First-principles data

Compound & Symmetry & System & Functional & Remark & Result \\
\hline
cubic SrLaAgGe & F4̄3m & - & PBEsol & without LO-TO splitting & maximum zone-center phonon frequency (no LO-TO splitting) 136 cm^-1 \\
hexagonal Zr₂N₂Te & P6₃/mmc & +2% biaxial strain parallel to (0001), zero out-of-plane strain & PET-MAD-S 1.6 (machine-learned potential) & - & softest optical mode frequency at q = 0 (negative if unstable) 59.68 cm^-1 \\